Computed values

r2SCAN meta-GGA predicts that AlGaSeS [Pm] (remark: doubtful: it includes the strain energy of another functional's geometry) has a ΔE<sub>mix</sub> vs. P2/m Ga<sub>2</sub>SeS and P2/m Al<sub>2</sub>SeS of -24.23 meV per atom.